[DFT-LDA] (110) InCuAu3 surface (space group P21/c), 8.7 Å thick: WF = 4.94 eV
[r²SCAN] (010) V2Sc2O7 surface (space group C2/m), 4.4 Å thick: largest atomic spin magnetic moment = 0.807 μB